When Bi2Te2Se (kawazulite, R-3m) is measured, the density is 8.08 g/cm³ (calculated from X-ray cell). PBE+D3(BJ) predicts that Bi2Te2Se (R3m, #160) has a unit-cell parameter a of 4.311 Å, a c of 29.50 Å, a calculated density of 7.892 g/cm³, an average distance from each atom to its closest neighbor of 3.023 Å and an average interlayer spacing of 9.835 Å.
PBEsol+D3(BJ) gives CuIn5O8 (F-43m, #216) an electronic DOS in a window of about ±0.4 eV centered on the Fermi energy of 0.225 states/eV per atom.
PBEsol gives Ga3BNP3 (Amm2) an E_f of -0.32 eV per atom.
PBE+D3(BJ) predicts that Pt4Tl2Bi3I3 (Cm, #8) has a mean atomic volume of 27.7 Å3/atom.
PET-OMAD-S (machine-learned potential) gives ordered W0.6Mo0.4 (C2/m, #12) a mean atomic volume of 15.6 Å3/atom.
r2SCAN predicts that ordered Sn0.5GeSi1.5N4 (Pm, #6) has a bulk modulus B0 of 174 GPa.
LDA predicts that FeTi2S4 (C2/m, #12) has an E_f of -1.42 eV per atom.
LDA gives I substituting for Te (next to 1 Cd and 3 Hg) in HgCd2STe2 (P3m1) (1 in 8) (remark: doubtful: it includes the strain energy of another functional's geometry) a substitution energy of -0.09 eV.
r2SCAN+D3(BJ) predicts that a free-standing 2D crystal of MgZnAsCl (P3m1, #156) (2 layers thick) (remark: doubtful) has an E_vac − EF of 2.22 eV.
When Si3N4 (amorphous) is measured, the band gap is 5.0 eV (298 K). PBEsol gives willemite-II trisilicon tetranitride (I-43d, #220) a theoretical energy gap of 3.91 eV.
PET-OMAD-S+D3(BJ) (machine-learned potential) predicts that Sn2GeSe6 (P-31m) has a G_Hill of 17.93 GPa, a Young's modulus E in the Hill approximation of 47.62 GPa, a c11 of 113.2 GPa, a c12 of 44.37 GPa, a c13 of 37.94 GPa and a c33 of 36.38 GPa.
HSE06@PBE gives the (010) surface of Ga3P2As (Imm2) (11.8 Å film) an IP of 5.53 eV.